{"formula": "monoclinic zirconium oxide", "case": "substitutional Sr on the Zr site (Sr_Zr), charge -1, spin 1/2, about C1 symmetry, nucleus: Zr with 7 O at 1.98 to 2.34 Å, 2.11 Å from the atom with the most spin", "xc": "PBEsol on HSE06 geometries", "remark": "this charge is never the stable one; the isotropic part lacks core polarization", "axial hyperfine parameter b of ⁹¹Zr (defined by A∥ = a + 2b) [MHz]": -1.35}